formula	system	functional	remark	¹⁴N Fermi contact hyperfine constant [MHz]	¹⁴N anisotropic hyperfine constant b (A∥ = a + 2b) [MHz]
w-AlN	zinc–germanium defect pair (Zn<sub>Al</sub>–Ge<sub>Al</sub>), charge +1, spin 1/2, about C1 symmetry, nucleus: N with 3 Al at 1.84 to 1.89 Å and 1 Zn at 1.96 Å, 3.29 Å from the atom with the most spin	r2SCAN on HSE06 geometries	in a test radical the isotropic part was over 25% off the all-electron value	3.53	3.57